Compound; Symmetry; Case; Method; Remark; Result
non-crystalline In–Ga–Zn oxide with [In]:[Ga]:[Zn] = 1:3:6; -; 7 In atoms, quenched structure 6, no defects; r2SCAN; "not checked against measurements; a learned potential made the glass"; "site-to-site standard deviation of the initial-state indium 1s core-level shift 0.26 eV; lowest initial-state In 1s core-level shift (CLS) with respect to the mean binding energy -0.30 eV; initial-state E_B,max − ⟨E_B⟩ for the In 1s level of these atoms 0.45 eV"
Pd2Al3; P-3m1; freestanding 1.9-nm-thick (10-10)-oriented thin film, 16 atomic planes, both outermost planes Al, [1-210] transport at 300 K; RPBE on rescaled r2SCAN geometries; not checked against measurements; "ballistic conductance normalised to width 11.2 G₀/nm; Sharvin conductance per unit cross section G_Sh/A 0.451 ×10¹⁵ S/m²; ratio of ballistic conductance per cross-sectional area to that of the bulk 0.827; fraction of bulk conductivity at the same constant scattering time 0.721"
lone Ag atom adsorbed on Au(111) with both in-plane lattice constants expanded by 3%; -; -; RPBE; not checked against measurements; hopping barrier along the easiest diffusion direction 0.078 eV
hexagonal La2O3; P-3m1; Ge on La's site next to interstitial O, charge +2, spin 1/2, about C1 symmetry, nucleus: O with 1 O at 1.32 Å and 5 La at 2.61 to 3.20 Å, 1.32 Å from the atom with the most spin; HSE06; -; "¹⁷O hyperfine coupling (A_xx + A_yy + A_zz)/3 -33.5 MHz; anisotropic ¹⁷O hyperfine coupling constant b (A∥ = a + 2b) -65.8 MHz; nuclear quadrupole coupling constant of ¹⁷O -14.2 MHz; EFG asymmetry parameter η 0.89; atomic spin population (Voronoi partitioning) 0.364 electrons; PAW-sphere s spin population of the atom 0.006 electrons"
HfSiO4; I41/amd; Al on Si's site next to F on O's site, charge 0, atom: Hf with 7 O at 2.05 to 2.28 Å and 1 F at 2.18 Å, 2.2 Å from the defect; r2SCAN ΔSCF; "such values missed their lab check, which had only other elements; the frozen core may make Hf's shifts 10 to 20% too large"; "E_B(Hf 4f) − E_B(Hf 4f, perfect crystal) 0.28 eV; initial-state component of the hafnium 4f XPS chemical shift, referenced to the defect-free host 0.26 eV; final-state contribution to the Hf 4f core-level shift relative to the perfect crystal 0.02 eV"
Ge(100) 2×1 with both atoms of every dimer bearing one Cl, and F in place of 6.3 Cl per nm²; -; removal of one surface atom as GeF4(g), lateral cell area of 1.28 nm²; HSE06//r2SCAN+rVV10; "not checked against measurements; an upper bound"; lowest removal energy found among the sites, with any ligands supplied by the surface 3.36 eV
the reaction IrCp(CO)2* → IrCp(CO)* + CO* on Ir(111) precovered with 7.4 O per nm²; -; 1.61 nm² cell; optB88-vdW//rev-vdW-DF2; the same calculation in rev-vdW-DF2 missed its lab check on clean surfaces' barriers; "activation energy from the adsorbed reactant 0.04 eV; apparent activation energy relative to the gas-phase reactant -2.25 eV"
the (110) surface of α-PbO2-type (Pbcn) TiO2; -; with water at a chemical potential of -1.5 eV from a free molecule's energy at 0 K, lowest termination found; r2SCAN+rVV10; not checked against measurements; H2O surface density 5.7 H2O per nm²
gallium(III) arsenide; -; gallium-site vacancy paired with a boron dopant on a gallium site, charge -1, spin 1, about Cs symmetry, nucleus: B with 4 As at 2.12 to 2.16 Å, part of the defect, 2.12 Å from the atom with the most spin; PBEsol on HSE06 geometries; -; "¹¹B isotropic HFCC -1.29 MHz; b(¹¹B) (A∥ = a + 2b) 0.47 MHz; nuclear quadrupole coupling constant of ¹¹B -0.34 MHz; atomic spin population (Voronoi partitioning) 0.015 electrons"
alpha-quartz germanium oxide; -; yttrium dopant on a germanium site paired with a silicon dopant on a germanium site, charge -1, atom: Y with 4 O at 2.10 to 2.12 Å, part of the defect; HSE06 ΔSCF on r2SCAN geometries; such values missed their lab check, which had only other elements; Y 3d core-level binding energy shift relative to substitutional Y on the Ge site in charge state -1 0.02 eV
amorphous SnO2; -; reaction Sn-O + CH3OH → Sn-OCH3 + H-O of one molecule with one Sn-O bond, lowest found in a search over such bonds; r2SCAN+rVV10; "this method missed its lab check on reaction energies; a learned potential made the glass; the search is unsure in glasses with a metal"; reaction energy ΔE referenced to the isolated molecule and the bare glass, negative if favorable 0.19 eV
polar Pca2₁ phase of ZrO2 with 6.25 cat.% In and compensating vacancies on 1.56% of O sites; -; (001) layer under equibiaxial strain of 0%, one Zr30In2O63 special quasi-random cell, domain-wall-free polarization reversal through the tetragonal phase; HSE06 on r2SCAN+rVV10 geometries; -; computed band-gap energy (at the transition state) 4.99 eV
SiH3OC(CH3)(CHC(CH3)(O)) adsorbed on Ni/Si-terminated NiSi(010) (axes b < a < c); -; -; detailed balance with unit sticking on r2SCAN+rVV10//rev-vdW-DF2; "the same calculation in rev-vdW-DF2 missed its lab check on binding energies; a lower, chelated state may have been missed"; "log₁₀ of the desorption rate coefficient in s⁻¹ at 200 °C -18.7; log₁₀ of the desorption rate coefficient in s⁻¹ at 300 °C -11.6; log₁₀ of the desorption rate coefficient in s⁻¹ at 400 °C -6.7"
gas-phase dissociative ionization e⁻ + InCl2(hmds) → InCl(hmds) + Cl⁺ + 2 e⁻; -; hmds: bis(trimethylsilyl)amido; ωB97M-V//ωB97X-D3(BJ); not checked against measurements; minimum energy thermochemically required for the reaction at 0 K 16.90 eV
interstitial Ir solute atom in hydrogenated amorphous silicon carbonitride SiCN:H (21% H); -; charge state q = +2, lowest-energy site per supercell, averaged over supercells; r2SCAN; "this method missed its lab check; the glass is a bond-switching model; the guest binds to a flaw of the glass in some cells; an electronic state is unsure"; d_min(Ir–X), X = any neighbouring atom 1.80 angstrom
dissociation of adsorbed Si2H6 into 2 SiH3* on Co/Si-terminated CoSi(100) precovered with 3.4 CH2CHCH2 nm⁻²; -; simulation cell of 1.17 nm² in the surface plane; rev-vdW-DF2; "this method missed its lab check on clean surfaces' barriers; the layer rearranges into a higher form than its reference, and a lower one may exist; an adsorbed state may be short-lived; it may split as it lands; only an estimate, as no saddle converged"; activation energy from the adsorbed reactant 0.94 eV